First-principles data

FeGe2 (Fmmm)
functional: PBE
density of states within about 0.4 eV of the Fermi level: 0.457 states/eV per atom
largest spin moment on one atom: 1.309 μB
measured: FeGe2 (I4/mcm): ordered moment = 1 μB (for Fe, 4.2 K, approximate)

ordered Sn1.5Si1.5Ge2C (Pmm2, No. 25), -2% biaxial strain parallel to (100)
functional: r2SCAN
density of states within about 0.4 eV of the Fermi level: 0.097 states/eV per atom
energy relative to the unstrained cell: 8.488 meV/atom
mean in-plane stress, positive in tension: -3.124 GPa

Ca3MnReSe7 (I4mm, No. 107)
functional: PBEsol
density of states within about 0.4 eV of the Fermi level: 0.512 states/eV per atom
spin polarisation near the Fermi level: -6.01 %
largest spin moment on one atom: 3.501 μB

Sn3Si7C2 (P3m1), at 2 GPa
functional: PBEsol
density of states within about 0.4 eV of the Fermi level: 0.225 states/eV per atom

VSeTe (P-6m2, No. 187), P-6m2 configuration, 30% heteroatomic pairs
functional: LDA
density of states within about 0.4 eV of the Fermi level: 0.821 states/eV per atom
spin polarisation near the Fermi level: -10.06 %
largest spin moment on one atom: 0.433 μB

Hf2ZrTaSe8 (P2/m, No. 10)
functional: r2SCAN+D3(BJ)
remark: doubtful
density of states within about 0.4 eV of the Fermi level: 0.241 states/eV per atom

TiVCo2Si2 (Pmn21), +0.75% biaxial strain in the (001) plane
functional: r2SCAN
density of states within about 0.4 eV of the Fermi level: 0.706 states/eV per atom
energy relative to the unstrained cell: 1.590 meV/atom
mean in-plane stress, positive in tension: 2.706 GPa

Ta2NbCo9 (P-3m1, No. 164)
functional: LDA
density of states within about 0.4 eV of the Fermi level: 1.120 states/eV per atom

Ir3O4 (Fd-3m, No. 227)
functional: r2SCAN
density of states within about 0.4 eV of the Fermi level: 0.685 states/eV per atom
largest spin moment on one atom: 0.001 μB

ordered W0.25Mo0.75C (P6_3/mmc, No. 194), -1.2% biaxial strain parallel to (0001)
functional: PBEsol
density of states within about 0.4 eV of the Fermi level: 0.315 states/eV per atom
energy relative to the unstrained cell: 6.716 meV/atom
mean in-plane stress, positive in tension: -8.864 GPa

Ru2Co2NiSi10 (R3m), +1.5% uniaxial strain along [0001]
functional: PBE
density of states within about 0.4 eV of the Fermi level: 0.356 states/eV per atom
energy relative to the unstrained cell: 2.097 meV/atom
uniaxial stress, positive in tension: 3.272 GPa

Th2Zn17 (R-3m, No. 166), keeping the Th2Co17 lattice
functional: r2SCAN
density of states within about 0.4 eV of the Fermi level: 0.168 states/eV per atom

MnFe2Ni9 (P4/mmm, No. 123)
functional: AM05
density of states within about 0.4 eV of the Fermi level: 0.886 states/eV per atom
spin polarisation near the Fermi level: -38.71 %
largest spin moment on one atom: 3.273 μB

Nb3W3C5 (Cm, No. 8), under biaxial strain of +1.6% in the (001) plane, other dimensions fixed
functional: PBEsol
density of states within about 0.4 eV of the Fermi level: 0.412 states/eV per atom

Hf2Ni3Si4 (Cmce, No. 64), +3% biaxial strain parallel to (001)
functional: LAK
density of states within about 0.4 eV of the Fermi level: 0.385 states/eV per atom

Ti3CN2 (P-3m1)
functional: MS2
density of states within about 0.4 eV of the Fermi level: 0.335 states/eV per atom

Ta2Si4C3Ge3 (P3m1, No. 156)
functional: LDA
density of states within about 0.4 eV of the Fermi level: 0.381 states/eV per atom

Ta5NbN6 (Cm, No. 8), at a pressure of 20 GPa
functional: r2SCAN
density of states within about 0.4 eV of the Fermi level: 0.091 states/eV per atom

ThGa (Pnma, No. 62)
functional: PBEsol
density of states within about 0.4 eV of the Fermi level: 0.873 states/eV per atom

TiMnS4 (P21/c)
functional: LDA
density of states within about 0.4 eV of the Fermi level: 0.800 states/eV per atom
spin polarisation near the Fermi level: -27.47 %
largest spin moment on one atom: 1.265 μB

spinel FeCr2O4, +2% biaxial strain parallel to (001)
functional: AM05
remark: doubtful
density of states within about 0.4 eV of the Fermi level: 0.472 states/eV per atom
spin polarisation near the Fermi level: 88.31 %

W4As3Te2I3 (Pm), on the lattice of W4As3Te2Br3
functional: PBE+D3(BJ)
density of states within about 0.4 eV of the Fermi level: 0.495 states/eV per atom

Hf3Ti2MoN6 (Pm, No. 6), -1.6% biaxial strain parallel to (010)
functional: PBEsol
density of states within about 0.4 eV of the Fermi level: 0.377 states/eV per atom
energy relative to the unstrained cell: 9.663 meV/atom
mean in-plane stress, positive in tension: -9.393 GPa

Co3Bi2S2 (C2/m, No. 12)
functional: PBE
density of states within about 0.4 eV of the Fermi level: 0.686 states/eV per atom
spin polarisation near the Fermi level: -12.58 %
largest spin moment on one atom: 0.463 μB

ordered ZnSe0.5Te0.5 (Pmmm, No. 47)
functional: r2SCAN
remark: doubtful
density of states within about 0.4 eV of the Fermi level: 0.274 states/eV per atom

Pd4SiGe3 (P21/m), at 9 GPa
functional: PBE
density of states within about 0.4 eV of the Fermi level: 0.268 states/eV per atom

Ag5CuSn2 (Pm), +2% uniaxial strain along [010], other dimensions held
functional: PBE
density of states within about 0.4 eV of the Fermi level: 0.271 states/eV per atom

Mo3ReS8 (P-6m2), -4.5% uniaxial strain along [1-100], other dimensions held
functional: LDA
density of states within about 0.4 eV of the Fermi level: 0.227 states/eV per atom

FeCo2Pt (Cm), +1.5% uniaxial strain along [001]
functional: PBE
density of states within about 0.4 eV of the Fermi level: 1.104 states/eV per atom
spin polarisation near the Fermi level: -58.26 %
largest spin moment on one atom: 2.824 μB
energy relative to the unstrained cell: 2.462 meV/atom
uniaxial stress, positive in tension: 4.343 GPa

Mo3NbS8 (Pmm2, No. 25)
functional: GFN1-xTB (tight binding)
density of states within about 0.4 eV of the Fermi level: 0.309 states/eV per atom

ordered SnW0.5Mo0.5Se4 (Imm2, No. 44)
functional: rev-vdW-DF2
density of states within about 0.4 eV of the Fermi level: 0.325 states/eV per atom

VWMo2Si8 (I-4m2, No. 119)
functional: AM05
remark: doubtful: the average over energy may be far from the value at the Fermi level itself, and can even change the other way
density of states within about 0.4 eV of the Fermi level: 0.252 states/eV per atom